gold (Au) (space group Im3̄m), Ge at a substitutional site, sublattice concentration 1/32; DFT-HSE06; density of states N(E) averaged over approximately E_F ± 0.4 eV 0.243 states/eV per atom
SnGaMg₂Sr₂ (space group P2₁/m); DFT-r2SCAN; density of states N(E) averaged over approximately E_F ± 0.4 eV 0.418 states/eV per atom
Pd₃RhGe₄ (space group Pm); OFR2; density of states N(E) averaged over approximately E_F ± 0.4 eV 0.289 states/eV per atom
AlGaCu₂Co₂Ti₂ (space group P4̄m2); r2SCAN+SOC; density of states N(E) averaged over approximately E_F ± 0.4 eV 0.736 states/eV per atom
ScRhIn5 (space group P4/mmm), neutral In-on-Sc antisite, 28-atom cell; DFT-r2SCAN; density of states N(E) averaged over approximately E_F ± 0.4 eV 0.362 states/eV per atom
Pd2ZnIn (space group Fm-3m); M06-SX; density of states N(E) averaged over approximately E_F ± 0.4 eV 0.238 states/eV per atom
W₃Ti₂N₅ (space group P6̄m2), neutral missing N atom (site 3 of 3), 40 atoms per supercell; SCAN+rVV10; density of states N(E) averaged over approximately E_F ± 0.4 eV 0.326 states/eV per atom
Ga₂In₂Mg₇ (space group C2/m), substitutional Cd on the In site, sublattice concentration 1/6; DFT-PBEsol; density of states N(E) averaged over approximately E_F ± 0.4 eV 0.366 states/eV per atom